Computed values

the gas-phase abstraction Co(acac)2 + OH → Co(CH3C(O)CHC(CH2)O)(acac) + H2O, acac: acetylacetonate | ωB97X-D3(BJ) | Hirshfeld charge q(Co) in the first product: 0.42 e | O-H bond length in the second product (bond formed by the reaction): 0.96 Å | Mayer bond order between the newly bonded O and H atoms in the second product: 1.00 | Hirshfeld partial charge q(O) in the second product: -0.33 e
gas-phase abstraction Co(EtCp)2 + OH → Co(cyclo[C(CHCH3)CHCHCHCH])(EtCp) + H2O | ωB97X-D3(BJ) | Hirshfeld charge q(Co) in the first product: 0.22 e | O-H bond length in the second product (bond formed by the reaction): 0.96 Å | Mayer bond order between the newly bonded O and H atoms in the second product: 1.00 | Hirshfeld partial charge q(O) in the second product: -0.33 e
gas-phase abstraction Co(Me-amd)2 + H → Co(CH3NC(CH2)NCH3)(Me-amd) + H2, Me-amd: N,N'-dimethylacetamidinate | ωB97X-D3(BJ) (remark: a ground state's spin is unsure) | Hirshfeld charge q(Co) in the first product: 0.37 e